Simulation summary

Within rev-vdW-DF2, a vanadium-on-Ti substitution in TiAl₂ intermetallic (space group P6₃/mmc) (1/12 substitution) (remark: doubtful: it includes the strain energy of another functional's geometry) is found to have a substitution energy of 0.99 eV. Within r²SCAN, the hafnium gallium nitride Hf₁₀Ga₆N (space group P3̄1m) is found to have a density of states within about 0.4 eV of the Fermi level of 0.610 states/eV per atom. Within sX-LDA, the (010) surface of Ga3Al2P4Sb (space group Imm2) (7.9 Å film) is found to have a calculated smallest direct gap of 1.224 eV. Within r2SCAN+rVV10, MgInAl intermetallic (space group P4/nmm) is found to have a density of states within about 0.2 eV of the Fermi level of 0.447 states/eV per atom. A Na-on-Hg substitution in cinnabar-type mercury(II) telluride (1/12 substitution) was studied in BEEF-vdW, where its substitution energy equals -0.74 eV. Within r2SCAN+rVV10, a neutral C vacancy in Cr3GaC2 (space group P63/mmc) (48-atom cell, from the pure elements) is found to have a defect formation energy of 1.39 eV. Within GGA-PBEsol, a neutral vacant Rh site in scandium rhodium boride ScRh₃B₄ (space group P6₃/m) (32 atoms per supercell, pure elements as reference) is found to have a defect formation energy of 3.63 eV. Rh₃Ni intermetallic (space group Fmmm) was studied in HSE, where its density of states within about 0.4 eV of the Fermi level equals 0.574 states/eV per atom, its spin polarisation near the Fermi level equals -8.53 % and its largest spin moment on one atom equals 1.399 μB.